lanthanum chromium oxide LaCrO3 (Imma)
functional: TASK
magnetic moment: 0.00 μB/atom

strontium copper manganese germanide SrCuMnGe2 (I-4m2), uniaxial [001] strain of +3%
functional: HSEsol
magnetic moment: 0.84 μB/atom